Computed values

Calculations on Si: silicon with 1 C, 1 O and 2 Si added, structure 8dbcda with PBEsol yield an E_rel (start = 0) of -0.41 eV.